Computed values

OH-terminated amorphous SiO$_2$ (4.1 OH nm⁻²), reaction O-H* + MoO2Cl2 → O-MoO2Cl* + HCl at a full inhibitor layer of trimethoxy(propyl)silane (bound by Si(nPr)(OMe)3 + H* → SiC5H13O2* + CH4O; 2.8 per nm²), less one molecule per cell,, 1.45 nm² cell
functional: optB88-vdW//r²SCAN+rVV10
remark: not checked against measurements; one patch of a glass that a learned potential made; the slab has a lower form
TS energy relative to separated reactants: -0.07 eV
surface reaction barrier starting from the adsorbed state: 0.87 eV
reaction energy from the separated reactants to the adsorbed products: -0.77 eV
ΔE$_{rxn}$ (separated reactants → separated products): -0.33 eV

bare W(110), reaction Hf(NMe2)4 → Hf(NMe2)3* + NMe2* (Hf(NMe2)4 = tetrakis(dimethylamido)hafnium) at a full inhibitor layer of methanesulfonic acid (bound by MeSO3H → CH3SO3* + ½ H2; 6.1 per nm²), less one molecule per cell,, 1.48 nm² cell
functional: rev-vdW-DF2//r²SCAN+rVV10
remark: not checked against measurements; a lower path may exist; from a constrained structure, not a true saddle; the inhibitors move aside, over an unknown barrier
TS energy relative to separated reactants: 2.90 eV
transition-state energy difference between the inhibited and uninhibited surfaces (inhibited − uninhibited, each at its best site): 5.90 eV

OH-terminated amorphous HfO$_2$ (6.7 OH nm⁻²), reaction O-[C3H9Si]* + HfCp2Cl2 → O-Hf(C5H5)2Cl* + [C3H9Si]Cl (HfCp2Cl2 = dichlorobis(cyclopentadienyl)hafnium) at a full inhibitor layer of (dimethylamino)trimethylsilane (bound by SiMe3(NMe2) + H* → SiC3H9* + C2H7N; 2.5 per nm²), 1.19 nm² cell
functional: ωB97M-V//r²SCAN+rVV10
remark: not checked against measurements; a higher saddle may lie on the way; an unconfirmed saddle; one patch of a glass that a learned potential made
TS energy relative to separated reactants: 2.43 eV
surface reaction barrier starting from the adsorbed state: 3.38 eV

OH-terminated amorphous TiO$_2$ (4.1 OH nm⁻²), reaction MoCl5 → MoCl4* + Cl* at a full inhibitor layer of acetic acid (bound by AcOH + OH* → C2H3O2* + H2O; 4.1 per nm²), 1.46 nm² cell
functional: optB88-vdW//r²SCAN+rVV10
remark: not checked against measurements; one patch of a glass that a learned potential made
TS energy relative to separated reactants: -0.58 eV
surface reaction barrier starting from the adsorbed state: 0.52 eV
transition-state energy difference between the inhibited and uninhibited surfaces (inhibited − uninhibited, each at its best site): 0.71 eV
reaction energy from the separated reactants to the adsorbed products: -0.79 eV